r2SCAN meta-GGA run on OZn (P63mc), lithium replacing zinc at the prismatic stacking fault on the (11-20) plane, with a shift of 1/2[1-101], charge -1 finished: Bader charge of Li at the site nearest the fault plane = 0.90 e, shortest interatomic distance from Li at the site adjacent to the fault plane (closest site) = 1.937 Å, QTAIM charge of Li at a site remote from the fault = 0.89 e, Li nearest-neighbour distance far from the fault plane = 1.975 Å